First-principles data

diamond cubic Si, Pt_Si-C_i associate, spin-polarized, total moment 0 μB at charge state 0 and 1 μB at charge state -1, not the lowest-energy structure but a metastable one at charge state 0 by HISS (remark: the same atoms are lower as another defect; a lower electronic state was found; such values missed their lab check) => vertical luminescence energy for conduction-band electron capture, initial defect charge 0 0.45 eV, vertical absorption energy for exciting an electron from the defect at charge -1 to the conduction band 1.34 eV, vertical emission energy for recombination of a valence band hole with the defect in charge state -1 0.08 eV, E_opt (vertical), hole photoionization to the valence band from charge 0 0.97 eV